DFT results

Calculations on BaCaO2 (R-3m) with r²SCAN yield a net magnetization of 0.0 Bohr magnetons per atom. Calculations on Ir2Al3 (P-3m1) with r²SCAN yield a ΔEf of -0.9 eV atom⁻¹. Measurements on ZrC (B1, Fm-3m) find a cohesive energy of 1530 kJ/mol. Measurements on ZrC (Fm-3m) find a density of 6730 kg/m³, or 6.73 g/cm³. With r²SCAN, we obtain for rocksalt ZrC (Fm-3m) (spin-unpolarized) a crystallographic density Dx of 6.56 g/cm^3, a cohesive energy of the solid of 7.65 eV atom⁻¹ and a density of states at the Fermi level of 0.129 per eV per atom. Calculations on the (112) surface of Ni2B (I4/mcm) (no spin) with RPBE yield a vacuum work function of 4.7 eV. With r²SCAN, we obtain for Tl2GeO3 (Cmc2_1) a ΔEf of -1.3 eV atom⁻¹. When ZrTe5 (Cmcm) is measured, the optical gap is 0.07 eV (single crystal, sample B, sample-dependent absorption onset, optical conductivity). With HSE06, we obtain for ZrTe5 (Cmcm) a calculated VBM–CBM gap of 0.0 eV. Calculations on TiCuAl (Imma) with r²SCAN yield a net magnetization of 0.4 Bohr magnetons per atom. Calculations on interstitial Ag (Ag_{i}) in Zr4GaC2 (Cmcm) with r²SCAN yield an interstitial silver binding energy of -4.01 eV, a volume occupied by a single inserted Ag atom of 20.9 Å³ and a change in total cell magnetisation on addition of one silver atom of 0.00 μ_B. With r2SCAN+rVV10, we obtain for ZnGaSnSb3 (Imm2) a mean atomic volume of 30 Å3/atom. With r²SCAN, we obtain for CoCu3 (R-3m) a ΔEf of 0.1 eV atom⁻¹. With r2SCAN+rVV10, we obtain for LiPdPb4 (I4/mcm) a particle elongation (Gibbs–Wulff construction) of 1, an equilibrium crystal shape (ECS) flatness of 1.3, a mean specific surface energy of the Wulff polyhedron of 0.57 J/m2, a formation energy at a particle size of 5 nm of -0.104 eV atom⁻¹, an ECS sphericity of 0.96 and an area fraction of {001} facets in the Wulff shape of 19.7 %. Calculations on PmS2 (P21/c) with the study of doping limits (r2SCAN, against HSE06's band edges) yield an upper limit of the Fermi level under n-type doping, measured down from the CBM of -0.11 eV and a p-type pinning energy relative to the VBM of -0.31 eV. With r²SCAN, we obtain for Fe2Pd3 (Cmcm) an incompressibility of 172 GPa. Calculations on CdSnBi2 (I-42d) with r2SCAN+rVV10 (remark: with most of the surface rearranged) yield an area fraction of {001} facets in the Wulff shape of 0.0 %. With r²SCAN, we obtain for interstitial Mg (Mg_{i}) in Pd5Al2Si (Pbam) a change in total cell magnetisation on addition of one magnesium atom of 0.00 μ_B. With a hydrogen-like model (on r2SCAN+rVV10's band mass), we obtain for Cu on As's site in GeAs4Te7 (P-3m1) (remark: a hydrogen-like estimate) an acceptor level above the VBM of 0.00 eV and a min(ET − EV, EC − ET) for the deepest defect level of 0.00 eV.